At the PBE level, V_Zn× (next to 4 S) in Cd₃MgZn₂S₄Se₂ (space group P3m1, No. 156) (supercell of 36 atoms) (remark: doubtful: the moment doesn't fit the electron count, so bands are partly filled on this k-mesh) shows a calculated largest energy gap near the Fermi level of 1.307 eV and a calculated HOMO-LUMO energy gap ΔEHL of 0.000 eV. At the PET-MAD-S 1.6 (machine-learned potential) level, ordered AlP₀.₄As₀.₆ (space group Cm, No. 8) shows a formation enthalpy of -0.66 eV per atom. At the PBEsol level, the (110) surface of CsKSe (space group F-43m) (11.3 Å film) shows a surface energy γ of 0.18 J/m2. According to r2SCAN, the rock-salt caesium chloride(001) surface (space group Fm3̄m, No. 225) (14.2 Å slab) has a surface energy γ of 0.11 J/m2. According to r2SCANh, Sc_Zr in ordered Hf₀.₅Zr₀.₅O₂ (space group Pmn2₁, No. 31) (on 1 of 4 sublattice sites) has a calculated largest energy gap near the Fermi level of 4.788 eV and a calculated HOMO-LUMO energy gap ΔEHL of 0.000 eV. At the PBEsol level, the MnFe₂(101̄0) surface (space group P3̄m1, No. 164) (10.2 Å slab) shows a DOS near EF (about ±0.2 eV) of 1.188 states/eV per atom, a spin polarization near EF of 33.50 % and a maximum local spin moment of 3.024 μ_B. At the PBE level, the ordered Sn₀.₅Ge₀.₅O₂(100) surface (space group P4̄2₁m, No. 113) (9.3 Å slab) shows an E_vac − E_CBM of 6.45 eV. At the rev-vdW-DF2 level, an isolated sheet of PbSnSe₂Te (space group R3m, No. 160) (2-layer stack) shows a cleavage energy Ecl of 0.43 J/m2. According to PW91, BaCaRu2O6 (space group Fm-3m) has a formation enthalpy of -1.80 eV per atom. At the revPBE level, N_O (next to 2 Ga and 2 In) in InGaO₃ (space group R32, No. 155) (N doping level: 8.33%) shows a total magnetic moment per cell of 1 μ_B and a maximum local spin moment of 0.702 μ_B. At the rev-vdW-DF2 level, the Sc₂AlN₃(110) surface (space group I4/mmm, No. 139) (11.0 Å slab) (remark: doubtful: it includes the strain energy of another functional's geometry) shows a surface energy γ of 1.29 J/m2. According to PBE, the CoNiSi₂(010) surface (space group Pmn2₁, No. 31) (10.4 Å slab) has a DOS near EF (about ±0.2 eV) of 0.710 states/eV per atom. At the PBE level, Cᵢ× in molybdenum mononitride (space group P6₃/mmc, No. 194) (supercell of 32 atoms) shows a DOS near EF (about ±0.4 eV) of 0.372 states/eV per atom. At the HSE06 level, an isolated sheet of HfSSe (space group P3m1, No. 156) (3-layer stack) shows a calculated Eg of 1.30 eV. At the PBEsol level, Si_P (site 1 of 3) in ordered In₀.₆Al₀.₄P₀.₆As₀.₄ (space group Cm, No. 8) (Si doping level: 16.7%) shows a calculated largest energy gap near the Fermi level of 0.773 eV and a calculated HOMO-LUMO energy gap ΔEHL of 0.000 eV. According to PBE, ordered Cs₂Na₁.₅Li₀.₅SiO₄ (space group P1, No. 1) (remark: doubtful) has a harmonic average of the effective mass of holes over crystal directions of 5.834 mₑ.